Calculated properties

- β-Si₃N₄(101̄0) functionalized with NH₂ at 4.5/nm² and NH at 4.5/nm², loss peak (mostly the scissor of NH2 bonded to Si) in the infrared difference spectrum (after less before, reacting groups only, field normal to the surface, 20 cm-1 line width) of the step N-H* + HfCl4 → N-HfCl3* + HCl, cell area 1.3 nm²: r2SCAN+rVV10 (remark: not checked against measurements; the product may have lower forms) decrease in IR intensity per cell (single-line equivalent, matched by peak height) 81 km/mol
- hydroxylated α-Al₂O₃(11̄02) (4.1 terminal OH/nm², 4.1 bridging OH/nm²), loss peak (mostly the O-H stretch of OH bonded to Al) in the infrared difference spectrum (after less before, reacting groups only, field normal to the surface, 20 cm-1 line width) of the step O-H* + HfCl4 → O-HfCl3* + HCl, cell area 1.2 nm²: r2SCAN+rVV10 (remark: not checked against measurements; the product may have lower forms) decrease in IR intensity per cell (single-line equivalent, matched by peak height) 59 km/mol